DFT results

formula, symmetry, system, theory, remark, electron effective mass m* [m0], lab value
rhombohedral MgZnSi2O6, "R3, #146", under uniaxial strain of -1.2% in the [11-20] direction, GGA-PBEsol, -, 0.39, -
tetragonal BaPbHf2O6, "P4/mmm, #123", -, GGA-PBEsol, doubtful, 0.81, -
monoclinic CsRbCl8, "Pc, #7", -, LDA, doubtful, 2.66, -
rhombohedral InAlN2, "R3m, #160", lattice fixed to that of InGaN2, GGA-PBEsol, -, 0.11, -
monoclinic Mo4Se3S5, "Cm, #8", "biaxial ε∥ = -2.4%, (100) plane", r2SCAN+D3(BJ), doubtful, 0.52, -
rhombohedral Tl2Al2SO3, "R-3m, #166", -, LDA, -, 0.39, -
tetragonal ZnSn3O4, "P4mm, #99", P = 6 GPa, rVV10, -, 0.43, -
RbAlO2, Fd-3m, -1.5% biaxial strain in the (110) plane, GGA-PBE, -, 0.39, -
hexagonal BP (boron phosphide), "P-6m2, #187", "biaxial ε∥ = +2%, (0001) plane", GFN1-xTB (tight binding), doubtful, 0.75, "unstrained BP (zincblende, F-43m): electron mass 0.67 m_e (300 K)"
NaLiCu2Se2, Immm, -, GGA-PBEsol, -, 0.37, -
monoclinic RuO4 (ruthenium tetroxide), "C2/c, #15", "biaxial ε∥ = +1.5%, (100) plane", r2SCAN+D3(BJ), -, 2.44, -
monoclinic ZnSc2Se2Te2, "C2, #5", -, GGA-PBEsol, doubtful, 0.59, -
cubic Cs4SnS4, "P-43m, #215", -, GGA-PBE, -, 0.50, -
monoclinic Na3Cr3GeO8, "P2/m, #10", under uniaxial strain of -1% in the [010] direction, GGA-PBEsol, doubtful, 2.09, -
monoclinic Sn3SiO8, "P2, #3", under uniaxial strain of +2% in the [100] direction, GGA-PBE, -, 0.20, -
orthorhombic Ag5PS4Cl2, "Amm2, #38", "biaxial ε∥ = -1.6%, (010) plane", LDA, -, 0.22, -